r2SCAN with HSE06 band edges gives interstitial Ca in Sr3CaO4 [Cmmm] (in the growth that favours it most) (remark: further charges may be stable) a formation energy for EF in the middle of the band gap of 1.70 eV.
HSE predicts that Va(Se) in HgGa₄As₄Se [R3m, #160] has a trap level Et − Ev (2+/0) of 0.17 eV, a trap depth Ec − Et (2+/0) of 0.81 eV, a trap level Et − Ev (0/-) of 0.89 eV, a trap depth Ec − Et (0/-) of 0.10 eV, a trap level Et − Ev (-/2-) of 0.98 eV and a trap depth Ec − Et (-/2-) of 0.00 eV.
G0W0 from r2SCAN predicts that marcasite iron ditelluride [Pnnm, #58] (r²SCAN-relaxed geometry) has a calculated energy band gap of 0.63 eV. When it is measured, the band gap is 0.92 eV (marcasite, polycrystal, thermal gap, from data above 600 K).
r2SCAN+rVV10 with HSE06 band edges gives C(O) in Te₂SO₇ [Pmn2₁, #31] (Wyckoff position 4b at (0.24, 0.91, 0.87)) (remark: further charges may be stable) a trap level Et − Ev (-/2-) of 3.02 eV and a trap depth Ec − Et (-/2-) of 1.93 eV.
HSE06+SOC gives Nb₂FePtSn₂ [I-42d, #122] a Seebeck coefficient at zero doping and T = 600 K of -524 uV/K and a Seebeck coefficient at zero doping and T = 900 K of -289 uV/K.
r2SCAN with HSE06 band edges gives Caᵢ in Ca₂ZrO₄ [Pbam, #55] (in the growth limit that most favours this defect) (remark: further charges may be stable) a formation energy for EF in the middle of the band gap of 0.86 eV.
r2SCAN with HSE06 band edges gives La(Ba) in Ba₄AgAuO₆ [Cmcm, #63] (8g site at (0.15, 0.93, 0.25), under growth conditions most favorable to the defect) a formation energy at the VBM for charge state +1 of -0.42 eV and a formation energy at the VBM for charge state -1 of 3.77 eV.
r2SCAN+SOC predicts that Ni₁₁Ge₂Se₄ [P4mm, #99] has a magnetic anisotropy energy density of -0.064 MJ/m³ and a magnetic anisotropy ΔE of -0.015 meV per magnetic atom.
vdW-DF-cx gives YAB (YAl3(BO3)4) [R32] a second-order elastic constant C66 of 96.1 GPa.
HSE gives Cu₃Hf₃S₈ [R-3m, #166] a calculated energy band gap of 0.79 eV.
r²SCAN predicts that CuCo₄InSe₈ [F-43m, #216] has a polaron-renormalized electron effective mass of 0.56 m₀ and an effective mass of the hole polaron of 2.5 m₀.
r²SCAN predicts that SrTiOsO₆ [C2, #5] has an electron effective mass along b of 6.2 m₀, an electron effective mass at 11° from the a axis of 6.6 m₀ and a conduction-band effective mass at 11° from the normal to the (001) plane of 24 m₀.
r²SCAN gives FrFe₂Cl₈ [C2/m, #12] a Néel temperature TN of 89 K and a minimum spin-wave velocity of 1.3 km s⁻¹.
r2SCAN+SOC predicts that Na₂CrZrSe₄ [P2/m, #10] has a μ_orb of Cr (spins ∥ b) of -0.005 μ_B, a μ_orb of Zr (spins ∥ b) of -0.019 μ_B, an orbital moment per Cr atom for M ∥ [1 0 0.86] of -0.005 μ_B and an orbital moment per Zr atom for M ∥ [1 0 0.86] of -0.012 μ_B.
r²SCAN predicts that Pt3In2Ga2 [C2/m] has a luminous transmittance T_lum for a 10 nm thin film of 33 %.
r2SCAN+rVV10 gives the 193Ir Mössbauer spectrum of Ba₂CaIr [Immm, #71] a ΔEQ(Ir) of 1.84 mm/s, an electric field gradient Vzz at Ir of 11.7 ×10²¹ V/m² and an electric field gradient asymmetry η at the iridium nucleus of 0.30.